We ran transition-state theory on HSE06-D3(BJ)//r2SCAN+rVV10 on bis(ethylcyclopentadienyl)ruthenium adsorbed on a full inhibitor layer of benzoic acid (bound by PhCOOH + NH2* → C7H5O2* + NH3; 4.3 per nm²) on amorphous Si3N4 with 4.3×10¹⁴ cm⁻² NH2 and 4.3×10¹⁴ cm⁻² NH (1.16 nm² of surface per supercell) (remark: not checked against measurements; one patch of a glass that a learned potential made; the slab has a lower form; with estimated vibrations) and found that its Arrhenius activation energy of molecular desorption at 250 °C is 0.64 eV, its lg(k_des/s⁻¹), molecular desorption, T = 150 °C is 10.6, its lg(k_des/s⁻¹), molecular desorption, T = 250 °C is 12.1 and its lg(k_des/s⁻¹), molecular desorption, T = 350 °C is 13.1. When MoOCl4 adsorbed on a full inhibitor layer of trimethoxy(propyl)silane (bound by Si(nPr)(OMe)3 → SiC5H13O2* + CH2O* + ½ H2; 2.0 per nm²), less one molecule per cell, on bare (110) face of tungsten (1.48 nm² of surface per supercell) is calculated with transition-state theory on rev-vdW-DF2//r2SCAN+rVV10 (remark: not checked against measurements; the reference layer relaxed to a lower form; with estimated vibrations), the Arrhenius activation energy of molecular desorption at 400 °C is 5.72 eV, the lg(k_des/s⁻¹), molecular desorption, T = 250 °C is -37.2, the lg(k_des/s⁻¹), molecular desorption, T = 400 °C is -24.9 and the lg(k_des/s⁻¹), molecular desorption, T = 550 °C is -17.1. When HfCl4 adsorbed on a full inhibitor layer of trimethoxy(propyl)silane (bound by Si(nPr)(OMe)3 + H* → SiC5H13O2* + CH4O; 1.8 per nm²), less one molecule per cell, on TiN(111) covered by a complete O layer continuing the N sublattice, with H on one third of the O atoms (1.62 nm² of surface per supercell) is calculated with transition-state theory on r2SCAN+rVV10 (remark: not checked against measurements; with estimated vibrations), the Arrhenius activation energy of molecular desorption at 250 °C is 1.65 eV, the log10(ν_des / s⁻¹) for desorption of the intact molecule at 250 °C is 18.7, the lg(k_des/s⁻¹), molecular desorption, T = 150 °C is -0.9, the lg(k_des/s⁻¹), molecular desorption, T = 250 °C is 2.8 and the lg(k_des/s⁻¹), molecular desorption, T = 350 °C is 5.4. When bis(cyclopentadienyl)dihydridomolybdenum adsorbed on bare TiSi2(001) in the C54 phase (1.57 nm² of surface per supercell) is calculated with transition-state theory on optB88-vdW//r2SCAN+rVV10 (remark: not checked against measurements; the adsorbed molecule has a nearly broken bond; the slab has a lower form), the Arrhenius activation energy of molecular desorption at 250 °C is 2.07 eV, the lg(k_des/s⁻¹), molecular desorption, T = 150 °C is -6.6, the lg(k_des/s⁻¹), molecular desorption, T = 250 °C is -1.8, the lg(k_des/s⁻¹), molecular desorption, T = 350 °C is 1.4 and the lg(k_des/s⁻¹), molecular desorption, T = 450 °C is 3.6. When RuO4 adsorbed on a full inhibitor layer of acetic acid (bound by AcOH + OH* → C2H3O2* + H2O; 3.4 per nm²) on amorphous SiO2 with 4.1 OH/nm² (1.45 nm² of surface per supercell) is calculated with transition-state theory on r2SCAN+rVV10 (remark: not checked against measurements; one patch of a glass that a learned potential made; the slab has a lower form; with estimated vibrations), the Arrhenius activation energy of molecular desorption at 250 °C is 0.49 eV, the log10(ν_des / s⁻¹) for desorption of the intact molecule at 250 °C is 15.4, the lg(k_des/s⁻¹), molecular desorption, T = 150 °C is 9.6, the lg(k_des/s⁻¹), molecular desorption, T = 250 °C is 10.7 and the lg(k_des/s⁻¹), molecular desorption, T = 350 °C is 11.4. When HfCl4 adsorbed on a full inhibitor layer of 3-hexyne (bound by hexyne + H* → C6H11*; 2.5 per nm²) on amorphous HfO2 with 6.7 OH/nm² (1.19 nm² of surface per supercell) is calculated with transition-state theory on HSE06-D3(BJ)//r2SCAN+rVV10 (remark: not checked against measurements; one patch of a glass that a learned potential made; with estimated vibrations), the Arrhenius activation energy of molecular desorption at 250 °C is 1.55 eV, the lg(k_des/s⁻¹), molecular desorption, T = 150 °C is -1.1, the lg(k_des/s⁻¹), molecular desorption, T = 250 °C is 2.4 and the lg(k_des/s⁻¹), molecular desorption, T = 350 °C is 4.8. We ran transition-state theory on rev-vdW-DF2//r2SCAN+rVV10 on (ethylcyclopentadienyl)(pyrrolyl)ruthenium adsorbed on a full inhibitor layer of bis(dimethylamino)dimethylsilane (bound by SiMe2(NMe2)2 → SiC6H17N2* + ½ H2; 1.9 per nm²) on bare (0001) face of ruthenium (1.57 nm² of surface per supercell) (remark: not checked against measurements; it binds more strongly between the inhibitors; rates may be too high at low temperature; with estimated vibrations) and found that its Arrhenius activation energy of molecular desorption at 250 °C is 0.53 eV, its lg(k_des/s⁻¹), molecular desorption, T = 150 °C is 11.7 and its lg(k_des/s⁻¹), molecular desorption, T = 250 °C is 12.9. When HfI4 adsorbed on a full inhibitor layer of pyridine (bound by pyridine → C5H4N* + ½ H2; 4.7 per nm²) on bare (111) face of copper (1.48 nm² of surface per supercell) is calculated with transition-state theory on r2SCAN+rVV10 (remark: not checked against measurements; with estimated vibrations), the Arrhenius activation energy of molecular desorption at 250 °C is 0.49 eV, the log10(ν_des / s⁻¹) for desorption of the intact molecule at 250 °C is 17.8, the lg(k_des/s⁻¹), molecular desorption, T = 150 °C is 11.9 and the lg(k_des/s⁻¹), molecular desorption, T = 250 °C is 13.0. We ran transition-state theory on rev-vdW-DF2//r2SCAN+rVV10 on MoCl5 adsorbed on a full inhibitor layer of bis(dimethylamino)dimethylsilane (bound by SiMe2(NMe2)2 → SiC6H17N2* + ½ H2; 2.0 per nm²) on bare Mo(110) (1.54 nm² cell) (remark: not checked against measurements; the adsorbed precursor is ionized, so this holds only at about one per cell; with estimated vibrations) and found that its Arrhenius activation energy of molecular desorption at 400 °C is 2.09 eV, its lg(k_des/s⁻¹), molecular desorption, T = 250 °C is -3.3, its lg(k_des/s⁻¹), molecular desorption, T = 400 °C is 1.2 and its lg(k_des/s⁻¹), molecular desorption, T = 550 °C is 4.0. We ran transition-state theory on HSE06-D3(BJ)//r2SCAN+rVV10 on Mo(CO)6 adsorbed on a full inhibitor layer of (dimethylamino)dimethyl(octyl)silane (bound by SiMe2(nOct)(NMe2) + H* → SiC10H23* + C2H7N; 2.7 per nm²), less one molecule per cell, on amorphous Al2O3 with 7.2 OH/nm² (1.11 nm² of surface per supercell) (remark: not checked against measurements; one patch of a glass that a learned potential made; the slab has a lower form; with estimated vibrations) and found that its Arrhenius activation energy of molecular desorption at 250 °C is 0.51 eV, its lg(k_des/s⁻¹), molecular desorption, T = 150 °C is 10.3, its lg(k_des/s⁻¹), molecular desorption, T = 250 °C is 11.5 and its lg(k_des/s⁻¹), molecular desorption, T = 350 °C is 12.3. When tetraisopropoxohafnium adsorbed on OH-terminated wz-CoO(0001), 5.7 bridge-bonded OH per nm², a model for cobalt's native oxide (1.40 nm² of surface per supercell) is calculated with transition-state theory on HSE06-D3(BJ)//r2SCAN+rVV10 (remark: not checked against measurements; includes a rearrangement of the surface), the Arrhenius activation energy of molecular desorption at 250 °C is 2.74 eV, the lg(k_des/s⁻¹), molecular desorption, T = 150 °C is -10.3, the lg(k_des/s⁻¹), molecular desorption, T = 250 °C is -4.1, the lg(k_des/s⁻¹), molecular desorption, T = 350 °C is 0.2 and the lg(k_des/s⁻¹), molecular desorption, T = 450 °C is 3.2. When Si2H6 adsorbed on clean Si0.5Ge0.5(100)-p(2×2) with buckled dimers (1.22 nm² of surface per supercell) is calculated with transition-state theory on optB88-vdW//r2SCAN+rVV10 (remark: not checked against measurements; one random arrangement of the alloy), the Arrhenius activation energy of molecular desorption at 250 °C is 0.52 eV, the lg(k_des/s⁻¹), molecular desorption, T = 150 °C is 9.6, the lg(k_des/s⁻¹), molecular desorption, T = 250 °C is 10.8, the lg(k_des/s⁻¹), molecular desorption, T = 350 °C is 11.6 and the lg(k_des/s⁻¹), molecular desorption, T = 450 °C is 12.1. We ran transition-state theory on optB88-vdW//r2SCAN+rVV10 on dimethylbis(methylcyclopentadienyl)hafnium adsorbed on amorphous WO3 slab with a surface OH density of 4.1 per nm², modeling the native oxide on tungsten (1.46 nm² of surface per supercell) (remark: not checked against measurements; one patch of a glass that a learned potential made) and found that its Arrhenius activation energy of molecular desorption at 250 °C is 1.06 eV, its lg(k_des/s⁻¹), molecular desorption, T = 150 °C is 5.0, its lg(k_des/s⁻¹), molecular desorption, T = 250 °C is 7.5, its lg(k_des/s⁻¹), molecular desorption, T = 350 °C is 9.1 and its lg(k_des/s⁻¹), molecular desorption, T = 450 °C is 10.3.